compound  space group  case  method  result
In2O3  Cmc21, #36  +3% (001) biaxial strain  HSE06  maximum first-shell O–neighbour separation r_max 2.114 Å; strain component in the direction normal to (001) -2.494 %
LiCrO2  C2/m, #12  -1.5% (001) biaxial strain  PBEsol  maximum first-shell O–neighbour separation r_max 2.098 Å; strain component in the direction normal to (001) 0.849 %
Pb4Cd2O4BrCl3  P1, #1  +0.75% (010) biaxial strain  r2SCAN+rVV10  maximum first-shell O–neighbour separation r_max 2.353 Å; strain component in the direction normal to (010) -0.643 %
PdO2F  C2221  +1.5% biaxial strain in the (010) plane  r2SCAN  maximum first-shell O–neighbour separation r_max 1.314 Å; strain component in the direction normal to (010) -0.623 %
M-type LuTaO4  C2/c, #15  +1% (001) biaxial strain  HSE06  maximum first-shell O–neighbour separation r_max 1.936 Å; strain component in the direction normal to (001) -0.823 %
Mg3ZnO4  Pmmm, #47  +1% (100) biaxial strain  PBEsol  maximum first-shell O–neighbour separation r_max 2.143 Å; strain component in the direction normal to (100) -0.514 %
monoclinic ZnWO4  -  under uniaxial strain of +2% in the [001] direction  HSE06  maximum first-shell O–neighbour separation r_max 2.127 Å; average transverse strain -0.694 %
AuCuO  P21/m  -0.5% biaxial strain in the (100) plane  HSE06  maximum first-shell O–neighbour separation r_max 2.059 Å
C4H8N10O8  P-1, #2  -  r2SCAN+D3(BJ)  maximum first-shell O–neighbour separation r_max 1.347 Å
Pb3O4  Pbam, #55  -  HSE06  maximum first-shell O–neighbour separation r_max 2.501 Å
C11H17NO3  P1, #1  P = 2 GPa  rVV10  maximum first-shell O–neighbour separation r_max 1.449 Å; (V − V0)/V0 -10.31 %
La2O3  Pnma, #62  -0.5% (100) biaxial strain  r2SCAN  maximum first-shell O–neighbour separation r_max 2.773 Å; strain component in the direction normal to (100) 0.442 %
R-Nb2O5  C2/m  +1.5% biaxial strain in the (100) plane  HSE06  maximum first-shell O–neighbour separation r_max 2.157 Å
montroydite (HgO)  Pnma, #62  -  r2SCAN+D3(BJ)  maximum first-shell O–neighbour separation r_max 2.063 Å
C6H14N4O4S2  P-1, #2  -  HSE06+D3  maximum first-shell O–neighbour separation r_max 1.438 Å
SiO2  Ama2, #40  P = 8 GPa  HSE06  maximum first-shell O–neighbour separation r_max 1.609 Å; (V − V0)/V0 -19.68 %